Computed values

Q: What does r²SCAN on r²SCAN+rVV10 geometries give for a surface Ir atom (bonded to 9 Ir, and to O of the adsorbate; 0.1 Å above the adsorbate-free surface's top heavy atom) beside intact adsorbed AlMe2(OiPr) on bare Ir(111) (coverage 0.98 per nm²) (remark: partly dissociated, with a bond stretched by over 18%)?
A: The initial-state Bader charge of Ir (no core hole) is 0.12 e and the Bader charge on Ir in the core-hole state, including the charge of the hole is -0.04 e.

Q: What does rev-vdW-DF2 give for single Ir atom on freestanding 1H-phase TaS₂ monolayer with two S vacancies on opposite faces at nearest sites (in its adsorbed configuration)?
A: The Ir Bader charge is -0.91 e, the local magnetic moment on the Ir atom from Hirshfeld partitioning is 0.00 Bohr magnetons, the total spin magnetic moment is 0 Bohr magnetons and the minimum Ir–Ta separation is 2.45 Å.

Task: estimate the r²SCAN+rVV10 result for Ir single atom on defective free-standing 1H-MoS₂ monolayer with one missing Mo atom (in its adsorbed configuration).
Answer: Ir Bader charge 0.47 e, local magnetic moment on the Ir atom from Hirshfeld partitioning 0.68 Bohr magnetons, total spin magnetic moment 3 Bohr magnetons and minimum Ir–S separation 2.38 Å

Task: estimate the r²SCAN+rVV10 result for one Ir atom on free-standing monolayer h-BN with a single N vacancy (where it lands from above).
Answer: Ir Bader charge -1.16 e, local magnetic moment on the Ir atom from Hirshfeld partitioning 0.00 Bohr magnetons, total spin magnetic moment 0 Bohr magnetons and minimum Ir–B separation 1.96 Å